Computed values

At the DFT (r2SCAN) level, the W vacancy on bcc W(310) (ideal cut) (remark: not checked against measurements) shows a Vineyard prefactor for hopping across [001] of 59 THz and an imaginary frequency of the transition state across [001] (absolute value) of 1.6 THz. At the r2SCAN+rVV10 level, Si(CH3)3Cl/Cu₂O(111) (clean surface) (0.81 intact molecules per nm²) (remark: not checked against measurements; at best metastable, as a reacted form is lower in r2SCAN+rVV10) shows an energy of adsorption, negative when adsorption is favorable of -1.04 eV. According to ωB97M-V//ωB97X-D3(BJ), loss of AsH₃⁺ from gaseous AlCl(AsH₃)⁺ to leave neutral AlCl (remark: not checked against measurements) has a dissociation energy (T = 0 K) of 1.94 eV. According to r2SCAN+rVV10, the band of the bend of CH bonded to three C (mixed with the motion of the slab's own bonds; 8 modes per cell) at the reacting site before the step C-H* + SiMe3(NMe2) → C-SiMe3* + HNMe2 on diamond(111) with 1 ML of H (one on each surface C atom) (in-plane cell area of 0.9 nm²) has an intensity-weighted centroid of the harmonic frequencies of 1256 cm^-1 and a ν̃_harm with H replaced by ²H of 1050 cm^-1. According to harmonic transition-state theory on optB88-vdW//rev-vdW-DF2, the loss of one H atom from adsorbed CH₃CH(CH₃)OH to the Rh(111) surface, leaving CH₃CH(CH₂)OH* and H*, at a CO precoverage of 9.9 per nm² (in-plane cell area 1.01 nm²) (remark: the same calculation in rev-vdW-DF2 missed its lab check on clean surfaces' barriers; may be too fast, as any rise to the separated fragments isn't counted) has a base-10 logarithm of the forward reaction rate constant in s⁻¹ at 200 °C of 2.6, a base-10 logarithm of the forward reaction rate constant in s⁻¹ at 300 °C of 4.3 and a base-10 logarithm of the forward reaction rate constant in s⁻¹ at 400 °C of 5.5. According to r2SCAN ΔSCF on r2SCAN+rVV10 geometries, a surface Ge atom (bonded to H and 3 Ge; level with the surface's top heavy atom; one of 12 alike) of Ge(110) slab with every first-layer Ge singly terminated by H (remark: a 3p hole stands in for the 3d one) has a Ge 3d5/2 binding energy (referenced to the vacuum level, calibrated to one measured line) of 33.89 eV, a Ge 3d5/2 binding energy shift relative to the substrate peak of 0.23 eV, an initial-state component of the Ge 3d5/2 binding energy shift with respect to the substrate line of -0.02 eV and a final-state relaxation term in BE(Ge 3d5/2) − BE(substrate Ge 3d5/2) of 0.25 eV. At the rev-vdW-DF2 on r2SCAN+rVV10 geometries level, the reaction Si-N + H2O → Si-OH + H-N of one molecule with one Si-N bond in amorphous Hf2Si2O5N2 (at one 1.78 Å bond picked for a low transition state and for a low product, with the attacked Si bonded to 3 O and 1 N, and the leaving N to 3 Si at angles of 116° and 120° to the bond) (remark: barely checked against measurements; a learned potential made the glass; probably about 0.2 eV too low, to judge by coupled cluster on molecules; the search is unsure in glasses with a metal) shows a transition state energy E_TS (referenced to the free gas and pristine glass) of -0.12 eV and an E_act with respect to the molecule's most favorable state next to the bond of 0.13 eV. According to r2SCAN-D4//ωB97X-D3(BJ), Fe(CO)⁻ formation by electron attachment to gas-phase FeCl(CO) with loss of a neutral chlorine atom (remark: not checked against measurements) has an E_th (thermochemical, 0 K) of 3.96 eV. At the DFT (r2SCAN) level, an In atom (bonded to 6 O; 3.93 Å from the defect) at an O vacancy (charge +2; the missing O was bonded to 1 In and 2 Ga; nearest metals Ga at 2.1 Å, In at 2.3 Å, Ga at 2.8 Å, In at 3.4 Å and Ga at 3.4 Å) in amorphous InGaO_x (In/Ga = 3/1) (remark: not checked against measurements; a learned potential made the glass; includes a lasting rearrangement of the glass; without the cell's charged background, about 0.2 eV higher per unit of positive charge; with the core hole its sign may differ) shows an initial-state ΔBE(In 1s) vs. the In mean in the defect-free film of 0.23 eV and an initial-state contribution to the In 1s binding energy shift, referenced to the same atom with no defect present of 0.03 eV. According to hybrid DFT (HSE06), V_O near the interface of an amorphous Al₂O₃ layer on bixbyite In₂O₃(001) (a-Al₂O₃ side, 1.9 Å from interface 2, site with 3 Al nearest neighbors) (remark: one site in one model; one charge is only metastable; a lower structure may be missing; this method missed its lab check) has a +2/0 trap level above the valence band edge of amorphous Al₂O₃ of 4.07 eV and a separation between the amorphous Al₂O₃ conduction-band edge and the +2/0 trap level, E_C − E_t of 1.37 eV. According to PBE0-D3(BJ)/SMD//B3LYP-D4, the aqueous reaction H3PO4 + H6O5Si3 (SMILES O[Si]1(O)O[SiH2]O[SiH2]O1) → Si(OH)2(OP(O)(OH)2)(OSiH2OSiH2OH) (undissociated species, c = 1 mol/L, pure H2O as implicit solvent only) (remark: checked against only a few measurements) has a ΔG_rxn at 25 °C of 8.9 kJ/mol. At the DFT (r2SCAN) level, K solute at the Σ5(310)[001] STGB in fcc Au (substitutional at the most compressed Au site, one solute per 0.54 nm²) (remark: this method missed its lab check) shows an impurity segregation energy with respect to the substitutional position in bulk Au (negative = attractive) of -0.54 eV.